We ran transition-state theory on rev-vdW-DF2//r2SCAN+rVV10 (no better than guessing on published processes) on the initial uptake of tetrakis(dimethylamido)hafnium after the inhibitor butanethiol (100 Pa; a layer with a one-molecule gap in each cell wherever it stays) on TiN(100) (bare) versus OH-terminated a-HfO2 at 6.7 per nm² (under 10 Pa of precursor) (remark: this method missed its lab check on sticking probabilities; first steps on ideal surfaces, not a film's selectivity; one patch of a glass that a learned potential made; the limits are for a further step that takes 1 s or no time; this approach missed its lab check on selectivity; uptake on HfO2 is rough; uptake on TiN(100) may be too low) and found that its lower limit of log10 of the uptake rate on TiN(100) over that on HfO2 (150 °C) is -47.0, its lower limit of log10 of the uptake rate on TiN(100) over that on HfO2 (250 °C) is -40.2, its upper limit of log10 of the uptake rate on TiN(100) over that on HfO2 (150 °C) is -45.9 and its upper limit of log10 of the uptake rate on TiN(100) over that on HfO2 (250 °C) is -37.5.